Simulation summary

Calculations on a N interstitial (Nᵢ) in wurtzite aluminum nitride in #186 (charge 0, spin 1/2, about Cs symmetry, nucleus: Al with 4 N at 1.87 to 1.90 Å, 4.44 Å from the atom with the most spin, mean of 2 alike) with DD-PBE0 on HSE06 geometries (remark: the isotropic part lacks core polarization) yield a ²⁷Al isotropic hyperfine coupling constant of 4.10 MHz and a ²⁷Al anisotropic hyperfine constant b (A∥ = a + 2b) of 0.64 MHz.